r2SCAN+rVV10 run on C8H8BF2LiN2O4 [P21/m] finished: nitrogen 2p occupation number per atom = 3.6, N 2p-band center vs. VBM (occupied states) = -2.28 eV, hydrogen 1s occupation number per atom = 0.7, H 1s-band center vs. VBM (occupied states) = -3.98 eV, fluorine 2p occupation number per atom = 5.5, F 2p-band center vs. VBM (occupied states) = -4.12 eV
r²SCAN run on MgYB4 [Pbam] finished: yttrium 4d occupation number per atom = 2.0, occupied Y 4d band centre relative to EF = -3.48 eV, boron 2p occupation number per atom = 2.7, occupied B 2p band centre relative to EF = -3.58 eV
r2SCAN+rVV10 run on K2NaLaBr6 [P21/c] finished: potassium 3p occupation number per atom = 6.0, K 3p-band center vs. VBM (occupied states) = -11.53 eV, lanthanum 5d occupation number per atom = 1.6, lanthanum 4f occupation number per atom = 0.2, La 4f-band center vs. VBM (occupied states) = -0.45 eV, bromine 4p occupation number per atom = 5.6
r²SCAN run on Cu2NiInS4 [I-42m] finished: copper 3d occupation number per atom = 9.6, occupied Cu 3d band centre relative to EF = -2.25 eV, nickel 3d occupation number per atom = 8.5, occupied Ni 3d band centre relative to EF = -2.72 eV, indium 5s occupation number per atom = 1.0, occupied In 5s band centre relative to EF = -6.89 eV